amorphous SiO2 with 4.1 OH/nm², reaction Ru(acac)2(CO)2 → Ru(acac)2(CO)* + CO (Ru(acac)2(CO)2 = bis(acetylacetonato)dicarbonylruthenium) at a full inhibitor layer of bis(dimethylamino)dimethylsilane (bound by SiMe2(NMe2)2 + H* → SiC4H12N* + C2H7N; 2.1 per nm²), 1.45 nm² periodic slab model by r2SCAN+rVV10 (remark: one patch of a glass that a learned potential made; the slab has a lower form) → transition-state Bader charge of the reacting O atom -1.46 e, transition-state Bader charge of the reacting Ru atom 1.36 e, transition-state Bader charge of the reacting C atom 1.18 e
p(2×1)-O/Mo(110) (0.5 ML, threefold hollow), surface Mo atom (bonded to 2 O and 10 Mo, and to O of the adsorbate; 1.1 Å below the adsorbate-free surface's top heavy atom) beside reacted MeSO3H (split into CH3O3S (on Mo) and H (on O)), surface concentration Γ = 0.89 nm⁻² by RPBE ΔSCF on r2SCAN+rVV10 geometries (remark: its lab check passed, but had no case like this; other products may be lower) → Fermi-referenced Mo 3d5/2 XPS binding energy calibrated to a single measured peak 228.35 eV, Mo 3d5/2 chemical shift referenced to the substrate's own Mo 3d5/2 line 0.45 eV
am-InGaZnO4, 96 O atoms, undefected host, quenched structure no. 2 by r²SCAN (remark: such values missed their lab check; a learned potential made the glass) → mean absolute C_Q(¹⁷O) (all sites) 3.68 MHz, ⟨abs(C_Q)⟩ of ¹⁷O over the 50 sites with 3 metal–O bonds each 4.69 MHz, ⟨abs(C_Q)⟩ of ¹⁷O over the 45 sites with 4 metal–O bonds each 2.58 MHz
alpha-Si3N4 in P31c, antimony-on-silicon substitution (Sb(Si)), Wyckoff 6c, CN = 4 (N), d_avg = 1.74 Å by r2SCAN with HSE06 band edges (remark: the carriers may be the host's own; a charge may not be stable; a further charge may be stable; this method missed its lab check) → lowest stable net charge -3 e